Calculated properties

According to r2SCAN+rVV10, the reaction MoCl5 → MoCl4* + Cl* at a full inhibitor layer of bis(dimethylamino)dimethylsilane (bound by SiMe2(NMe2)2 → SiC4H12N* + C2H6N*; 1.3 per nm²) on bare W(110) (1.48 nm² cell) (remark: an unconfirmed saddle; the inhibitors move aside, over an unknown barrier) has a dTS(Mo–Cl), reacting atoms of 3.07 Å, a dTS(Mo–W), reacting atoms of 2.91 Å and a dTS(Cl–W), reacting atoms of 3.29 Å. According to PBEsol, the band of the symmetric C-H stretch of CH3 bonded to N (3 modes per cell) at the reacting site after the step O-H* + Hf(NEtMe)4 → O-Hf(NEtMe)3* + HNEtMe on silicon (100)-(2×1) surface with one OH group and one hydrogen atom per dimer and the groups lined up on one side of the row (1.2 nm² per periodic cell) (remark: the product may have lower forms) has a harmonic freq. (intensity-weighted avg.) of 2869 cm⁻¹. According to r2SCAN + Landauer transport, interstitial O at the (8 -9 1 12)/(3 2 -5 -18) asymmetric grain boundary (64°) of hcp Ru (site ranked 30 of 159 by stability with a machine-learned interatomic potential (1 = most stable), 0.8 solute atoms/nm²) (remark: this method missed its lab check on pure metals' clean boundaries) has a ΔγGB (specific resistance change from the clean GB) of 0.026 fΩ m², an AR of 0.718 fΩ m², a mean probability of electron backscattering into the (8 -9 1 12) grain for incidence from that grain of 54.4 %, a mean probability of electron backscattering into the (3 2 -5 -18) grain for incidence from that grain of 56.3 % and a Landauer conductance divided by cross-sectional area of 0.7709 ×10¹⁵ S/m². At the r²SCAN level, two MnP-type NiSi(010) electrodes joined by 3.5 O atoms per nm² (stacking from bottom to top, close-packed rows parallel) (remark: this method missed its lab check; an idealized interface; the parted faces rebuild; a lower structure may exist) shows a W_sep at the weakest cut of 2.79 J/m². At the scalar-relativistic CCSD(T) level, the isolated neutral O–Zr diatomic system (collision: head-on, energy: CM frame, electronic state: lowest found) (remark: not checked against measurements; less sure, as one determinant describes the pair poorly) shows an internuclear separation at closest approach for E = 300 eV of 0.644 Å. According to LAK on r2SCAN geometries, an O atom (bonded to 3 Ga and 1 Zn; 2.90 Å from the defect) at an O vacancy (charge +2; the missing O was bonded to 1 Ga and 3 Zn; nearest metals Zn at 1.9 Å, Zn at 2.4 Å, Ga at 2.8 Å, Zn at 3.0 Å and Zn at 3.1 Å) in amorphous In-Ga-Zn-O (In:Ga:Zn = 1:3:6) (remark: such values missed their lab check; a learned potential made the glass) has a ¹⁷O NMR quadrupolar coupling parameter C_Q of 1.78 MHz. According to RPBE on rescaled r2SCAN geometries, a free-standing 0.21 nm thick (111) film of Cu (Fm-3m) (1 ML, T = 300 K, I ∥ [1-21]) (remark: not checked against measurements) has a width-normalised ballistic conductance for a chemical potential shift of -0.2 eV of 3.08 G₀/nm, a width-normalised ballistic conductance for a chemical potential shift of -0.1 eV of 3.13 G₀/nm, a width-normalised ballistic conductance for a chemical potential shift of +0.1 eV of 3.23 G₀/nm and a width-normalised ballistic conductance for a chemical potential shift of +0.2 eV of 3.27 G₀/nm. According to r2SCAN+rVV10, NMe3 adsorbed on α-quartz SiO2(0001) with 9.7 geminal silanols per nm² (intact molecule, surface coverage 0.70 nm^-2) has a minimum H-bond length, surface O-H···N (H···acceptor distance) of 1.43 Å and a maximum change in C–N bond length upon adsorption of 0.016 Å. At the transition-state theory on optB88-vdW//r2SCAN+rVV10 (no better than guessing on published processes) level, the initial uptake of MoCl5 with no inhibitor on bare Mo(110) versus amorphous TiO2 with 4.1 OH per nm² (precursor at 10 Pa) (remark: r2SCAN+rVV10 missed its lab check on sticking probabilities; first steps on ideal surfaces, not a film's selectivity; one patch of a glass that a learned potential made; this approach missed its lab check on selectivity; uptake on Mo(110) may be too high) shows a decadic logarithm of the uptake rate ratio r(Mo(110))/r(TiO2) at 250 °C of 0.0, a decadic logarithm of the uptake rate ratio r(Mo(110))/r(TiO2) at 400 °C of 0.2 and a decadic logarithm of the uptake rate ratio r(Mo(110))/r(TiO2) at 550 °C of 0.8. According to rev-vdW-DF2, the reaction SiBr2N(CH3)2* → N(CH3)2* + SiBr2* on Si-terminated tetragonal MoSi2(112) (remark: not checked against measurements) has a reaction energy with each species adsorbed separately of 0.17 eV. According to B3LYP-D4/C-PCM with no outer waters, aqueous [Sn(C2O4)(OH)2]²⁻ (distorted seesaw, singlet, ligand bound by 2 carboxyl O; ligand, in any protonation state: oxalate) has a highest harmonic vibrational frequency of 3791 cm⁻¹. At the r2SCAN+rVV10//rev-vdW-DF2 level, Si2Ta(10-11) (P6_422) (outer planes as cut: Si/Si/Si/Si at depths of 0.0/0.6/0.7/1.3 Å) (remark: not checked against measurements) shows a surface energy σ (at mid-range chemical potentials) of 2.4 J/m².